First-principles data

Crystal  Space group  Functional  Remark  m_h* (harmonic average over directions) [m_e]
BaH2GeO4  I-42d, tetragonal  vdW-DF-cx  doubtful  4.103